First-principles data

Task: estimate the r2SCAN+rVV10 result for Y5In2Bi2 (Cmce).
Answer: ρλ along the worst axis 125 ×10⁻¹⁶ Ω m² and spin polarisation of the current 83 %

Task: estimate the DFT (r2SCAN) result for Y3Mg3Pt2Cu (P-62m).
Answer: ρλ along the worst axis 25.0 ×10⁻¹⁶ Ω m²

Q: What does DFT (r2SCAN) give for Ca3Pd3Ga8 (C2/m)?
A: The ρλ along the worst axis is 43.5 ×10⁻¹⁶ Ω m².

Task: estimate the DFT (r2SCAN) result for Sc2TiZnO (P4/mmm).
Answer: ρλ along the worst axis 30.3 ×10⁻¹⁶ Ω m²

Task: estimate the DFT (r2SCAN) result for Ag5Au2 (C2/c).
Answer: ρλ along the worst axis 11.7 ×10⁻¹⁶ Ω m²

Q: What does DFT (r2SCAN) give for Ti4PtN2 (Cmcm)?
A: The ρλ along the worst axis is 26.2 ×10⁻¹⁶ Ω m².

Q: What does DFT (r2SCAN) give for PdPtSb4 (P21/c)?
A: The ρλ along the worst axis is 53.5 ×10⁻¹⁶ Ω m².

Q: What does DFT (r2SCAN) give for HfZrS (C2/m)?
A: The ρλ along the worst axis is 36.1 ×10⁻¹⁶ Ω m².